HSE06 gives NbMoSi4C6 (space group P3m1) a density of states within about 0.4 eV of the Fermi level of 0.195 states/eV per atom, a spin polarisation near the Fermi level of 2.53 % and a largest spin moment on one atom of 0.305 μB.

r2SCAN predicts that orthorhombic HfTaPdSb$_{3}$ (space group I2$_{1}$2$_{1}$2$_{1}$, no. 24) has a density of states within about 0.4 eV of the Fermi level of 0.530 states/eV per atom and a highest zone-centre vibration of the computed cell of 198.8 cm⁻¹.

LDA predicts that Nb3V2Ge (space group Cmmm) has a density of states within about 0.4 eV of the Fermi level of 1.056 states/eV per atom.

r2SCAN gives monoclinic PtTe$_{5}$ (space group P2/m, no. 10) a density of states within about 0.4 eV of the Fermi level of 0.279 states/eV per atom.

r2SCAN predicts that monoclinic Ba$_{2}$Cd (space group C2/m, no. 12) has a density of states within about 0.4 eV of the Fermi level of 0.962 states/eV per atom and a highest zone-centre vibration of the computed cell of 83.64 cm⁻¹.

BEEF-vdW predicts that orthorhombic ordered SnSb$_{1.5}$As$_{1.5}$ (space group Fmm2, no. 42) has a density of states within about 0.4 eV of the Fermi level of 0.434 states/eV per atom.

r2SCAN+D3(BJ)+SOC gives Nb2Ru (space group Fmmm) a density of states within about 0.4 eV of the Fermi level of 0.827 states/eV per atom.

optB88-vdW predicts that monoclinic Sr$_{2}$SnGe$_{2}$ (space group P2/m, no. 10) has a density of states within about 0.4 eV of the Fermi level of 0.417 states/eV per atom.

r2SCAN predicts that La2AuZn3 (space group Pmm2) has a density of states within about 0.4 eV of the Fermi level of 0.795 states/eV per atom and a highest zone-centre vibration of the computed cell of 179.2 cm⁻¹.

AM05 gives hexagonal CrB$_{2}$ (space group P6$_{3}$/mmc, no. 194) a density of states within about 0.4 eV of the Fermi level of 0.394 states/eV per atom.

r2SCAN+D3(BJ) gives orthorhombic PtAg (space group Fddd, no. 70) a density of states within about 0.4 eV of the Fermi level of 0.739 states/eV per atom.

r2SCAN+D3(BJ) gives triclinic WNbZrSnS$_{8}$ (space group P$\bar{1}$, no. 2) a density of states within about 0.4 eV of the Fermi level of 0.343 states/eV per atom.

r2SCAN predicts that gamma′-Fe$_{4}$N has a density of states within about 0.4 eV of the Fermi level of 0.663 states/eV per atom, a spin polarisation near the Fermi level of -74.40 %, a highest zone-centre vibration of the computed cell of 706.1 cm⁻¹ and a largest spin moment on one atom of 3.093 μB. In the lab, it shows an ordered moment of 2.01 μB (E2_1 cubic, for Fe, 3c site).

HSE06 predicts that triclinic HfAu$_{4}$Zn (space group P$\bar{1}$, no. 2) has a density of states within about 0.4 eV of the Fermi level of 0.256 states/eV per atom.

PBEsol gives La2Pt4ZnAg3 (space group C222) a density of states within about 0.4 eV of the Fermi level of 0.400 states/eV per atom, a shear modulus (Hill average) of 27.95 GPa, a Young's modulus (Hill average) of 77.75 GPa, a highest zone-centre vibration of the computed cell of 191.3 cm⁻¹, an energy of mixing from LaPt2Zn2 and LaPt2Ag2 in the I4/mmm structure of 1.774 meV/atom and a Poisson's ratio (Hill average) of 0.391.

optB88-vdW predicts that PbSe2 (space group Pa-3) (on the lattice of PbS2) (remark: doubtful) has a density of states within about 0.4 eV of the Fermi level of 0.441 states/eV per atom.